r²SCAN+rVV10 run on Cu5Ag (P-6m2) finished: volume = 12.4 Å³ per atom
rMGGAC run on HgGa2Se2Te2 (C2) finished: hole mass (harmonic mean over directions) = 0.342 m_e
DFT-r2SCAN run on W (Pm-3n, #223), +0.5% uniaxial strain along [110] finished: density = 18.89 g/cm³, mean distance to the nearest neighbour = 2.601 Å, shortest distance from W to its first shell of neighbours = 2.525 Å, longest distance from W to its first shell of neighbours = 3.104 Å, mean transverse strain = -0.161 % [expt.: unstrained W (β (A15), Pm-3n): density 19 g/cm³]
DFT-r2SCAN run on wurtz-kesterite Cu2ZnSiS4, -0.75% biaxial strain in the (001) plane finished: static permittivity = 8.7
DFT-r2SCAN run on potassium rhodium oxide KRhO2 (R-3m, #166) finished: volume = 12.6 Å³ per atom
rMGGAC run on MgCoGa intermetallic (I4mm, #107), on the lattice of MgRuGa finished: density of states within about 0.2 eV of the Fermi level = 0.418 states/eV per atom, mean Fermi velocity = 3.951 10⁵ m/s, spin polarisation near the Fermi level = -60.11 %, largest spin moment on one atom = 1.633 μB
DFT-HSE06 run on MgLu2O4 (Cmce), on the lattice of MgLa2O4 finished: mean distance to the nearest neighbour = 2.107 Å, mean distance from the Lu site to its 8 nearest neighbours = 2.650 Å
evGW0@r²SCAN run on AlGa4PAs4 (R3m, #160), at 2 GPa finished: calculated band gap = 2.04 eV
vdW-DF-C09 run on barium titanium phosphide BaTiP2 (R-3m, #166) finished: energy of formation = -1.06 eV per atom
DFT-r2SCAN run on Zn2Ag2Al intermetallic (I4/mmm, #139) finished: resistivity from phonons at 300 K (in the basal plane) = 5.098 μΩ cm, resistivity from phonons at 300 K (along c) = 6.628 μΩ cm, electron-phonon coupling constant λ = 0.388, electrons' mean free path at 300 K = 17.05 nm
DFT-r2SCAN run on Hf2TiC3 (I4/mmm), on the lattice of Hf2ZrC3 finished: resistivity from phonons at 300 K (in the basal plane) = 36.18 μΩ cm, resistivity from phonons at 300 K (along c) = 32.36 μΩ cm, electron-phonon coupling constant λ = 0.369, electrons' mean free path at 300 K = 9.587 nm
PET-OMat-S (machine-learned potential) run on strontium oxide SrO2 (Cmcm, #63) finished: lowest optical phonon at the zone centre (negative if imaginary) = 82.10 cm⁻¹
WC run on niobium vanadium carbide NbVC (P4/nmm, #129) finished: calculated band gap = 0.00 eV
DFT-HSE06 run on hafnium ruthenium boride HfRu3B (Pm-3m, #221) finished: energy of formation = -0.67 eV per atom
DFT (LDA) run on Pd4Se3S5 (P3m1, #156) (remark: doubtful: it includes the strain energy of another functional's geometry) finished: energy of mixing from PdSe2 and PdS2 in the P-3m1 structure = 2.201 meV/atom
HSE06+D3(BJ) run on AlClBr2 (P1) finished: volume = 24.8 Å³ per atom